Computed values

SiO2(101) surface (α-cristobalite) bearing 4.9 OH/nm² as single silanols, reaction O-Co(C5H5)* + NH3 → O-Co(NH2)* + CpH (co-reactant's ligand exchange; following O-H* + CoCp2 → O-Co(C5H5)* + CpH; the grafted Co is bonded to one O and one OH of the surface), cell cross-section 1.63 nm² parallel to the surface | RPBE//r2SCAN+rVV10 (remark: r2SCAN+rVV10 missed its lab check on barriers; a spin crossing wasn't calculated; its electronic state is in doubt; the reference surface isn't in its lowest form) | E_TS relative to separated reactants 0.86 eV
monoclinic HfO2 (space group P21/c), Ir on Hf's site, charge -2, spin 1/2, about C1 symmetry, nucleus: O with 1 Ir at 1.99 Å and 3 Hf at 2.11 to 2.25 Å, 1.99 Å from the atom with the most spin | r2SCAN on HSE06 geometries (remark: this charge is never the stable one; in a test radical the isotropic part was over 25% off the all-electron value) | ¹⁷O hyperfine coupling (A_xx + A_yy + A_zz)/3 -13.1 MHz | anisotropic ¹⁷O hyperfine coupling constant b (A∥ = a + 2b) -10.2 MHz
H-passivated Si(111) (one H per top-layer Si) after substitution of Br for H at 7.8 nm⁻², recoil ejection of SiBr from the surface, SiBr with 3 Si-Si bonds to the surface given 16.16 eV of translational energy straight out along the normal, its Si starting 2.23 Å under the highest atom, single run in a 1.15 nm² cell at 0 K | r2SCAN molecular dynamics | maximum restoring force on SiBr 4.39 eV/Å | upward displacement of the SiBr at maximum restoring force 1.12 Å | ejection angle from the surface normal as the SiBr clears the surface 1 degrees | E_trans,∥(SiBr) on clearing the surface 0.00 eV | internal kinetic energy of SiBr at the moment of escape 0.31 eV | slab kinetic energy as SiBr clears the surface 0.89 eV